DFT results

## monolayer GeSe in the SnS structure, ε_biaxial = +2%, optimised from a polar initial guess
r2SCAN+rVV10 results
remark: not checked against measurements
2D stress along the armchair axis (positive if tensile): 0.67 N/m
2D stress along the zigzag axis (positive if tensile): 1.23 N/m